PBEsol + Boltzmann transport with a constant mean free path predicts that ScNi4As2 (P42/mnm) (r2SCAN structure) (remark: not checked against measurements) has a three-axis average of the transverse orbital MR at a field-mean free path product of 100 T nm of 3.1 %, a three-axis average of the transverse orbital MR at a field-mean free path product of 1000 T nm of 56 %, an orbital magnetoresistance with field parallel to current (average of three axes, B times mean free path = 100 T nm) of 1.7 % and an orbital magnetoresistance with field parallel to current (average of three axes, B times mean free path = 1000 T nm) of 21 %.

hybrid DFT (HSE06) predicts that N2 on Te's site in free-standing monolayer 2H-MoTe2 (remark: such values missed their lab check) has a trap level Et − Ev (2+/+) of -0.17 eV, a trap depth Ec − Et (2+/+) of 1.73 eV, a (+2/+1) charge transition level relative to the vacuum level of -5.38 eV, a trap level Et − Ev (+/0) of 0.43 eV, a trap depth Ec − Et (+/0) of 1.14 eV and a (+1/0) charge transition level relative to the vacuum level of -4.78 eV.

DFT (r2SCAN) gives a Ga_Al center in B2 nickel monoaluminide (Pm3̄m) (remark: not checked against measurements) a trace of the relaxation volume tensor of 0.3 Å³, a dE_f/dε for biaxial strain in the (001) plane, tension positive of -2 meV/% and a strain derivative of the defect formation energy under uniaxial tension along [100] of -1 meV/%.

r2SCAN+rVV10 predicts that SOCl₂ on clean monoclinic ZrO₂(1̄11) (molecularly adsorbed at 0.75 per nm²) (remark: not checked against measurements; at best metastable, as a reacted form is lower in r2SCAN+rVV10) has an adsorption energy (negative if bound) of -1.24 eV.

PBEsol + non-self-consistent spin-orbit coupling on rescaled r2SCAN geometries gives an unsupported (0001) film with a thickness of 1.88 nm, made of hexagonal tantalum mononitride (P6̄m2) (conduction along [11̄00] at 300 K, 13 layers of atoms, each face ending in tantalum) (remark: not checked against measurements; functionals differ widely on its moments) a ballistic conductance per unit width of 8.27 G₀/nm, an area-specific ballistic conductance G_bal/A of 0.343 ×10¹⁵ S/m², an area-normalized ballistic conductance relative to bulk of 18.1 and a σ/σ_bulk in the constant relaxation time approximation with τ = τ_bulk of 17.6.

RPBE//rev-vdW-DF2 gives SiHN(CH₃)₂(ads) on hex. MoSi₂(101̄1) (Si-term.) (remark: the same calculation in rev-vdW-DF2 missed its lab check) an energy of formation from CH₄(g), NH₃(g), SiH₄(g) and H₂(g) of 1.54 eV.

B2GP-PLYP-D3(BJ)//ωB97X-D3(BJ) gives the gas-phase dissociative ionization e⁻ + Ru(EtCp)Me → RuMe⁺ + EtCp + 2 e⁻ (remark: not checked against measurements; a ground state's spin is unsure) a thermochemical threshold at 0 K of 11.69 eV.

ωB97M-V//ωB97X-D3(BJ) predicts that the gas-phase dissociation ZrMeF⁻ → ZrF + CH3⁻ (remark: not checked against measurements; a ground state's spin is unsure) has a dissociation energy D_0 of 3.73 eV.

harmonic transition-state theory on optB88-vdW//rev-vdW-DF2 gives CH* → C* + H* on Al/Ir-terminated IrAl(110) (remark: the same calculation in rev-vdW-DF2 missed its lab check on barriers; the surface itself rearranges) a log10 of the forward rate coefficient in s⁻¹ at 200 °C of 0.7, a log10 of the forward rate coefficient in s⁻¹ at 300 °C of 2.8, a log10 of the forward rate coefficient in s⁻¹ at 400 °C of 4.3 and a base-10 logarithm of the per-site reverse rate constant in s⁻¹ at 300 °C and unit coverages of 4.8.

r2SCAN+rVV10 predicts that the reaction Hf* + F* + Zn(C2H5)2(g) → Hf(C2H5)* + ZnF(C2H5)(g) at the added Hf atom (originally bonded to 6 F) on HfF₄ (100) with one HfF₄ unit added (1.52 nm² slab cell) (remark: not checked against measurements) has an energy change on ligand uptake of 1.07 eV.

r2SCAN + Boltzmann transport with a constant mean free path predicts that cubic Rh₂LiGe (Fm3̄m) (relaxed using the r2SCAN functional) (remark: this method missed its lab check) has a Hall carrier concentration nH at 295 K (from the magnitude of the mean RH) of 2.09 ×10²² cm⁻³ and a carrier Hall mobility normalised to a mean free path of 1 nm at 295 K of 2.72 cm²/Vs.

ωB97X-D3(BJ) predicts that gaseous IrCl(CO)2⁻ (doublet, anion of: dicarbonylchloroiridium) has a Hirshfeld charge on Ir of -0.12 e, a Hirshfeld charge on Cl of -0.43 e, a lowest net charge of one carbonyl ligand from Hirshfeld population analysis of -0.24 e, a maximum Hirshfeld partial charge among the CO ligands of -0.21 e, a net Hirshfeld spin population at the Ir site of 0.55 and a net Hirshfeld spin population at the Cl site of 0.08.

DFT (r2SCAN) gives a Fe_Al center in monoclinic Al₃YN₄ (Cm) (alloy with ordered site occupancy, 2a crystallographic site with 4 adjacent nitrogen atoms, 1.96 Å away on average) a Q_Bader(Fe), q = +3 of 1.48 e, a Q_Bader(Fe), q = +2 of 1.48 e, a Q_Bader(Fe), q = +1 of 1.46 e, a Q_Bader(Fe), q = 0 of 1.44 e and a Q_Bader(Fe), q = -1 of 1.07 e.

r2SCAN with semicore states predicts that an O atom (bonded to 3 In and 1 Zn at 2.07 to 2.22 Å) in amorphous In-Ga-Zn-O (In:Ga:Zn = 5:1:6) (quenched, defect-free, sample ID 3) (remark: such values missed their lab check; a learned potential made the glass) has a ¹⁷O quadrupolar coupling constant C_Q of 2.96 MHz.

rev-vdW-DF2 predicts that adsorbed Si₃H₈ on the Ru/Si-terminated (110) surface of CsCl-type RuSi (remark: an adsorbate has partly split) has a change in zero-point energy upon adsorption of 0.04 eV, a net charge of the adsorbed species by Bader analysis of 0.55 e, an adsorbate-induced work function change, one adsorbate per 0.97 nm² of -0.09 eV and a highest harmonic wavenumber of the adsorbate of 2117 cm⁻¹.

DFT (LDA) gives rutile-type TiO₂ with 2 substitutional Y on the Ti sublattice and 1 vacancy on the O sublattice per 24-formula-unit cell (lowest-energy config. found, stress = 0, SG P1, ideal rutile axes, a ≤ b) (remark: not checked against measurements; the rutile cell can't hold a distortion that may lower it) a unit-cell dimension a of 4.597 Å, a cell length b of 4.599 Å, a c-axis length of 2.981 Å, a volume per formula unit of 31.49 Å³ and a maximum angular distortion of the unit cell from 90° of 2.0 degrees.